DFT results

At the SCAN level, antiperovskite Fe3NNi (pressurized to 6 GPa) shows a spin polarisation near the Fermi level of -72.06 % and a maximum atom-resolved spin moment of 2.588 Bohr magnetons. At the PBE level, Y2MnTiO6 [P4/mmm] (remark: doubtful) shows a spin polarisation near the Fermi level of -36.26 % and a maximum atom-resolved spin moment of 2.771 Bohr magnetons. According to PBEsol, cubic MoCoSi (molybdenum cobalt silicide) [F-43m] (remark: doubtful) has a spin polarisation near the Fermi level of 35.28 %. At the PBE level, hexagonal Nb-Mo-Co compound NbMoCo6 [P-6m2] (remark: doubtful) shows a spin polarisation near the Fermi level of -1.77 %. According to PBE+D3(BJ), trigonal SSeV [P3m1] (-0.8% (0001) biaxial strain) has a spin polarisation near the Fermi level of 0.28 %, an energy difference ΔE with respect to the unstrained lattice of 1.279 meV per atom and a ⟨σ∥⟩ (tension positive) of -1.323 GPa. According to PBE, EuSnNP [P3m1] (remark: doubtful) has a spin polarisation near the Fermi level of 71.30 %. At the PBE level, hexagonal CuFeP (copper iron phosphide) [P-62m] (pressurized to 6 GPa) (remark: doubtful) shows a spin polarisation near the Fermi level of 4.69 %. At the LDA level, hexagonal SbSe4V [P-6m2] shows a spin polarisation near the Fermi level of -33.95 % and a maximum atom-resolved spin moment of 0.783 Bohr magnetons.